Computed values

O dangling bond (backed by one Si) with added OH near the interface of SiO2 on Si0.75Ge0.25(001) strained to Si, 5.4 Å into the amorphous SiO2 from interface 1
functional: r2SCAN meta-GGA
remark: one site in one model; the site was built around H, so may be tight; a lower structure may be missing; not checked against measurements
binding energy (positive if bound) relative to a free OH radical (Fermi level at the VBM of Si0.75Ge0.25): 1.49 eV
binding energy (positive if bound) relative to a free OH radical (Fermi level at mid-gap of Si0.75Ge0.25): 1.20 eV
binding energy (positive if bound) relative to a free OH radical (Fermi level at the CBM of Si0.75Ge0.25): 0.92 eV